First-principles data

crystal & symmetry & system & theory & remark & result \\
\hline
NaBaZrBiO6 & P4/nmm & -1.5% uniaxial strain along [110] & PBE & doubtful & hole mass (harmonic mean over directions) 1.459 m_e \\
Cu₄TiS₄ & I-42m & - & PBEsol & - & lattice constant a 5.357 Å; lattice constant c 10.47 Å; density 4.755 g/cm³; mean distance to the nearest neighbour 2.287 Å; shortest distance from Ti to its first shell of neighbours 2.282 Å; longest distance from Ti to its first shell of neighbours 2.282 Å \\
rock salt hafnium(IV) carbide & - & -1.6% (001) biaxial strain & PBE & - & lowest optical phonon at the zone centre (negative if imaginary) 401.0 cm⁻¹ \\
Ge₂N₂O & Cc & ε_[010] = +1%, uniaxial & PBEsol & - & calculated band gap 2.46 eV \\
HfTi₂NiSi₄ & Pm & -0.75% (100) biaxial strain & PET-OMat-S (machine-learned potential) & - & volume 15.2 Å³ per atom \\
ordered Ga₀.₅Al₀.₅As & Pmc2₁ & - & PBEsol & - & volume 22.8 Å³ per atom \\
InGaAsBi & Pmm2 & - & RPBE & - & shear modulus (Hill average) 20.01 GPa; Young's modulus (Hill average) 50.90 GPa \\
ordered Sc₀.₅In₀.₅N & P4/mmm & - & PBE+D3(BJ)-ATM & - & calculated band gap 0.55 eV \\
cubic perovskite strontium titanium trioxide & - & external pressure of 5 GPa & LDA & doubtful & hole mass (harmonic mean over directions) 1.081 m_e \\
Al2PSb & R3m & -2% biaxial strain in the (0001) plane & PET-OMat-S (machine-learned potential) & - & volume 24.6 Å³ per atom \\
Ti2TaNi2PdGe3 & Amm2 & - & rSCAN & doubtful: the average over energy may be far from the value at the Fermi level itself, and can even change the other way & density of states within about 0.2 eV of the Fermi level 0.472 states/eV per atom \\
Eu₂Co₄Si₃Ge & P4mm & - & PBE+U & - & lattice constant a 3.950 Å; lattice constant c 10.42 Å \\
B2 LiHg & - & - & PBE+D3 & - & density of states within about 0.2 eV of the Fermi level 0.292 states/eV per atom; mean Fermi velocity 12.23 10⁵ m/s; shear modulus (Hill average) 18.99 GPa; Young's modulus (Hill average) 48.01 GPa; elastic constant C11 48.02 GPa; elastic constant C12 26.93 GPa \\
HgPbSSe & P3m1 & - & HSE06@PBE & - & calculated smallest direct gap 1.240 eV \\
ordered Sc₂S₁.₅Se₁.₅ & - & sheet & HSE06 & - & electron affinity 4.60 eV \\
InAuSb2 & C2/m & - & PBEsol+SOC & - & calculated band gap 0.00 eV \\